r2SCAN meta-GGA gives AlNi4Hf2Si3 [P-4m2] a C11 of 271 GPa, a C12 of 111 GPa, a C13 of 170 GPa, a C33 of 211 GPa, a C44 of 91.9 GPa and a C66 of 89.4 GPa.
r²SCAN+U+rVV10 gives CoKCsCl4 [P21/m] an average QTAIM atomic volume of Cs of 37.9 Å³, an average QTAIM atomic volume of K of 21.1 Å³, an average QTAIM atomic volume of Co of 12.4 Å³ and an average QTAIM atomic volume of Cl of 33.6 Å³.
r2SCAN meta-GGA gives Sn3La3Ca2 [P63/mcm] a heat of formation of -0.84 eV atom⁻¹.
r2SCAN meta-GGA gives ZnAg3Ca4 [Pmm2] a density of states at the Fermi level of 0.55 per eV per atom.
r²SCAN+U gives NiSeO4 [C2/c] a heat of formation of -0.86 eV atom⁻¹.
r2SCAN meta-GGA predicts that W2AcTmN6 [C2/c] has a VB1–VB2 splitting of 0.25 eV.
r2SCAN meta-GGA gives GaIr2Ca2Ge3 [Cm] a number of 4s electrons per germanium atom in filled states of 1.5, a mean energy of the filled germanium 4s states measured from the Fermi level of -8.87 eV, a number of 4p electrons per germanium atom in filled states of 3.0 and a mean energy of the filled germanium 4p states measured from the Fermi level of -3.45 eV.
r2SCAN meta-GGA gives AuMoV2 [P4/nmm] a heat of formation of -0.10 eV atom⁻¹.
r2SCAN meta-GGA predicts that ZnRh4La2Si3 [P-4m2] has a density of states at the Fermi level of 0.64 per eV per atom.
r2SCAN meta-GGA predicts that RhNiCo2 [Pmma] has a nearest-neighbour Co–Co distance of 2.46 Å, a Co–Rh nearest-neighbor distance of 2.52 Å and a Co–Ni nearest-neighbor distance of 2.54 Å.
r2SCAN meta-GGA predicts that Ba3Ni4In4 [I-43m] has a mean atomic volume of 24.2 Å^3/atom.
r2SCAN meta-GGA predicts that Au4Bi [Imma] has a density of states at the Fermi level with spin-orbit coupling of 0.30 per eV per atom.
r²SCAN+U predicts that Ni2HTeO6 [P1] has a main component V_zz of the EFG tensor at H of 3.68 ×10²¹ V/m², a hydrogen electric field gradient (EFG) asymmetry parameter of 0.03, a H quadrupolar coupling magnitude of 0.254 MHz, a highest pure quadrupole resonance frequency of hydrogen of 0.192 MHz, a main component V_zz of the EFG tensor at Te of 13.0 ×10²¹ V/m² and a tellurium electric field gradient (EFG) asymmetry parameter of 0.51.
r2SCAN meta-GGA gives Sn3InAg4Ca2 [P-4m2] an energy width ΔE of the hyperbolic window of 0.00 eV and a mean imaginary dielectric constant ε₂ due to interband transitions at wavelengths of 800 to 2500 nm of 29.
r2SCAN meta-GGA gives ZnTi2Zr [P4/mmm] an average QTAIM charge of Zr of 0.53 e, an average QTAIM charge of Ti of 0.50 e and an average QTAIM charge of Zn of -1.53 e.
r2SCAN meta-GGA gives ScYS2 [R-3m] (remark: metallic, and in good metals electrons carry most of the heat) a B/G of 1.94, a longitudinal acoustic velocity of 6.38 km/s, a shear sound velocity of 3.52 km/s, a mean sound velocity v_m of 3.93 km/s, a Debye temperature θ_D of 435 K and a κ_min of 1.0 W/(m K).